DFT results

Formula; Symmetry; Method; D(E) averaged from about 0.2 eV below to about 0.2 eV above E_F [states/eV per atom]; Average v_F [10⁵ m/s]
tetragonal RuRh3; I4/mmm; r²SCAN-L; 1.292; 4.675